DFT results

formula, space group, theory, heat of formation [eV/atom]
triclinic C16H16Cl4N2O6U, P-1, r2SCAN+rVV10, -0.58
SrRuRhGe2, I-4m2, DFT (r2SCAN), -0.72